Simulation summary

Calculations on Ga2TeSe2 [I4_1md] with HSE06 yield a calculated band gap of 2.6 eV.
With the study of adsorption in HSE06+D4 (starting from r²SCAN's structures), we obtain for the (101) surface plane of Zr4C3 (zirconium carbide) [C2/m] a hydrogen adsorption energy E_ads at the HSE06-D4 level of -1.01 eV, a nitrogen adsorption energy E_ads at the HSE06-D4 level of -3.64 eV and a difference in adsorption energies ΔE_ads(H) − ΔE_ads(N) from D4-corrected HSE06 of 2.626 eV.
With the study of a defect (r²SCAN, against HSE06's band edges), we obtain for a Zn interstitial in Bi2ZrO5 (bismuth zirconium oxide) [Pnma] a defect formation enthalpy at mid-gap E_F under the growth conditions most favourable to the defect of 1.54 eV and an interstitial formation energy at mid-gap (elemental reference) of 0.40 eV.
Calculations on rock-salt LaTe [Fm-3m] with r²SCAN+rVV10 yield a density of 6.56 g/cm^3, a cohesive energy of 5.21 eV atom⁻¹ and a density of states at the Fermi level of 0.694 per eV per atom. In the lab, it shows a density of 6.68 g/cm³ (cubic, theoretical density).
Calculations on TiP (titanium phosphide) [P6_3/mmc] with r²SCAN+rVV10 yield a mean atomic volume of 15 Å³ per atom.
With HSE06, we obtain for InGa2Te3 [C2/m] a mean atomic volume of 35 Å³ per atom.
Calculations on Ca12RuV7O32 [P1] with r2SCAN yield a shear modulus of 33 GPa and an E-modulus of 89 GPa.
Calculations on Y3SnSe2 [C2/m] with r2SCAN yield a formation enthalpy of -1.7 eV atom⁻¹.
Calculations on CsLiUF8 (cesium lithium uranium fluoride) [I-4] with r2SCAN yield a density of 4.50 g/cm^3, an energy relative to competing phases of 42 meV per atom and a cohesive energy of 4.73 eV atom⁻¹.
With r2SCAN, we obtain for the (114) surface of Pt2Ge [I4/mmm] a work function Φ of 5.1 eV.
Calculations on the (001) surface plane of intermetallic VNi5Cu2 [I4/mmm] with RPBE yield an energy of hydrogen adsorption with the revised Perdew–Burke–Ernzerhof (RPBE) functional of -0.32 eV.
Calculations on CaZn2F6 (calcium zinc fluoride) [Pnma] with r2SCAN yield a bulk modulus B of 96 GPa.